Calculated properties

Task: estimate the PET-OMat-S (machine-learned potential) result for InAlSe2 (Pnma).
Answer: formation enthalpy -0.6 eV/atom

Task: estimate the LDA result for hollandite TiO2 (I4/m) (remark: doubtful: it includes the strain energy of another functional's geometry).
Answer: formation enthalpy -3.3 eV/atom
In experiments on TiO2 (tetragonal), the formation enthalpy is -945.4 kJ/mol (298 K).

Task: estimate the HSE06 result for La2PdSi3 (Pmm2).
Answer: formation enthalpy -1.0 eV/atom

Q: What does PET-OMat-S (machine-learned potential) give for Cd2Na4S2TeSe (Cm)?
A: The formation enthalpy is -0.9 eV/atom.

Task: estimate the r2SCAN result for Au8La2SrBa (Immm).
Answer: formation enthalpy -0.8 eV/atom

Task: estimate the HSE06 result for BiCd6Ca3Sb2 (C2/m).
Answer: formation enthalpy -0.4 eV/atom

Q: What does BEEF-vdW give for Al4Ga3P6As (R3m) (remark: doubtful: it includes the strain energy of another functional's geometry)?
A: The formation enthalpy is -0.5 eV/atom.

Q: What does r2SCAN+rVV10 give for CdZnGe2P3As (P1)?
A: The formation enthalpy is -0.2 eV/atom.

Q: What does HSE06 give for Sn2HgNiY (I-4m2)?
A: The formation enthalpy is -0.2 eV/atom.

Q: What does PBEsol give for Cd2SbAsS4Br2 (Cm)?
A: The formation enthalpy is -0.5 eV/atom.

Task: estimate the OFR2 result for IrPt5Ge2Si (Amm2).
Answer: formation enthalpy -0.4 eV/atom

Task: estimate the SCAN result for full-Heusler SnPd2Ti (remark: doubtful: it includes the strain energy of another functional's geometry).
Answer: formation enthalpy -0.7 eV/atom

Task: estimate the rVV10 result for Sc6S2Se2Te5 (C2/m).
Answer: formation enthalpy -1.4 eV/atom

Q: What does PBEsol give for InMoO4 (I4_1md)?
A: The formation enthalpy is -1.8 eV/atom.

Q: What does r2SCAN give for TaAlCo4 (F-43m)?
A: The formation enthalpy is -0.1 eV/atom.

Q: What does PET-OMat-S (machine-learned potential) give for Al6Ni2W3Nb (R3m)?
A: The formation enthalpy is -0.3 eV/atom.

Task: estimate the PBEsol result for InBiS (P21/m).
Answer: formation enthalpy -0.3 eV/atom

Task: estimate the HSE06 result for Al2Cu4NbTi (Pmm2) (remark: doubtful: it includes the strain energy of another functional's geometry).
Answer: formation enthalpy -0.1 eV/atom

Task: estimate the HSE06 result for ZnAuTi2 (I4/mmm).
Answer: formation enthalpy -0.3 eV/atom

Q: What does PBEsol give for Cd5S2Te3 (R3m)?
A: The formation enthalpy is -0.4 eV/atom.

Q: What does PET-OMat-S (machine-learned potential) give for SnZn2Ag4GeS8 (P1)?
A: The formation enthalpy is -0.4 eV/atom.

Task: estimate the r2SCAN result for Ga3AgLa2 (P3m1).
Answer: formation enthalpy -0.6 eV/atom

Task: estimate the HSE06 result for AlAgBa (P4/nmm).
Answer: formation enthalpy -0.2 eV/atom

Q: What does r2SCAN+rVV10 give for Ge4SnTe5 (R-3m) (remark: doubtful: it includes the strain energy of another functional's geometry)?
A: The formation enthalpy is -0.1 eV/atom.